PBEsol+SOC run on Mn2 N1 P1 Y1(100) surface in Cmcm, #63, 3.6 Å thin film finished: work function φ = 3.73 eV
DFT (PBEsol) run on Cu2FeSnS4 (copper iron tin sulfide) in I-42m, #121, (100)-oriented surface, 5.4 Å thin film (remark: not the ground state) finished: work function φ = 5.20 eV
BEEF-vdW run on Ge1 Hf1 Nb2, thin (001)-oriented layer, approximately 8 Å thick, indexed in the ordered unit cell, with Ta on the outermost Nb sites finished: work function φ = 4.50 eV
r²SCAN+rVV10 run on SrAuAs in P-6m2, (11-20) surface, 11.0 Å film finished: work function φ = 3.66 eV